adsorbed H₂ on Ru(10-15) with preadsorbed C₂H₅ at 5.9 per nm², 1.35 nm² surface supercell by r2SCAN+rVV10//rev-vdW-DF2 (remark: the same calculation in rev-vdW-DF2 missed its lab check on clean surfaces; the layer rearranges into a lower form than its reference; it may split as it lands; the search may have missed a lower arrangement of the layer) → adsorption energy (negative if bound) -0.42 eV, change in adsorption energy from the clean surface (positive if weaker) 0.34 eV
SiHCH₂CHCH₂* → CH₂CHCH₂* + SiH* reaction on silicon-terminated PtSi(011) (axes b < a < c) by harmonic transition-state theory on optB88-vdW//rev-vdW-DF2 (remark: the same calculation in rev-vdW-DF2 missed its lab check on barriers; the saddle has no imaginary mode on a rigid slab) → log10 of the forward rate constant in s⁻¹ (200 °C) 8.0, log10 of the forward rate constant in s⁻¹ (300 °C) 9.1, log10 of the forward rate constant in s⁻¹ (400 °C) 9.9, log10 of the backward rate constant in s⁻¹ (300 °C, per site at unit coverages) 11.4
monoclinic HfO₂, C_O, 3-fold Hf-coordinated O site, mean distance 2.08 Å, total magnetic moment 0 μB for q = +6 and 1 μB for q = +5 by HISS (remark: it has rearranged away from the named sites; one charge is never the lowest (negative U); an unsure charge correction; this method missed its lab check) → transition level above valence band (+6/+5) 3.25 eV, transition level below conduction band (+6/+5) 3.33 eV
h-BN in P6₃/mmc, Hᵢ–V_B, at the measured lattice, charge 0, spin 1, about C2v symmetry, nucleus: N with 2 B at 1.40 Å, with the most spin, mean of 2 alike by HSE06 → isotropic ¹⁴N hyperfine coupling a 30.5 MHz, axial ¹⁴N hyperfine coupling b (A∥ = a + 2b) 20.1 MHz, quadrupole coupling eQVzz/h of ¹⁴N 4.69 MHz, field-gradient asymmetry η 0.29, net spin on the atom (in its Voronoi cell) 0.782 electrons, net s spin on the atom (in its PAW sphere) 0.032 electrons
α-Al2O3 in R-3c, In on Al's site by r2SCAN with HSE06 band edges (remark: a further charge may be stable) → highest stable charge 0.00 e, lowest stable charge -2 e
N_O in low-density a-InGaZnO₄ (5.53 g/cm³) by HSE06 (relaxed in HSE06) (remark: a learned potential made the glass; not checked against measurements, and a related check on crystals missed) → standard deviation over sites of the transition level (+1/-1) 0.26 eV, standard deviation over sites of the transition level (+1/0) 0.56 eV, standard deviation over sites of the transition level (0/-1) 0.27 eV, standard deviation over sites of the transition level above valence band (+1/-1) 0.31 eV, standard deviation over sites of the transition level above valence band (+1/0) 0.59 eV, standard deviation over sites of the transition level above valence band (0/-1) 0.30 eV
amorphous indium zinc oxide with an atomic In:Zn ratio of 1:2, In atom (bonded to 6 O; 3.58 Å from the defect) at an O vacancy (charge 0; the missing O was bonded to 2 In and 2 Zn; nearest metals In at 1.5 Å, Zn at 1.9 Å, In at 2.6 Å, Zn at 3.0 Å and Zn at 3.0 Å) by HSE06 on r2SCAN geometries (remark: such values missed their lab check, which had only other elements; a learned potential made the glass) → quadrupole coupling C_Q of ¹¹⁵In 129 MHz
(101) face of alpha-cristobalite SiO₂ carrying 4.9 hydroxyls per square nanometre as single silanols, C atom (in C10H29N4Ta; bonded to 3 H and C; one of 3 alike) of reacted Ta(NtBu)(NMe2)3 (turned into C10H29N4Ta (with H2 from the slab, on O)), areal coverage of 0.61 per square nanometer by r2SCAN+rVV10 (remark: other products may be lower) → bond length C-H 1.09 Å, bond length C-C 1.53 Å, height above the adsorbate-free surface's top heavy atom 3.0 Å